Computed values

compound; space group; system; theory; remark; result
MgGa5; C2/m; -; PBEsol; -; incompressibility 58 GPa
YZrAs; P4/nmm; (100) surface, 6.1 Å film; HSE06; doubtful: it includes the strain energy of another functional's geometry; γ_surf 1.46 J m⁻²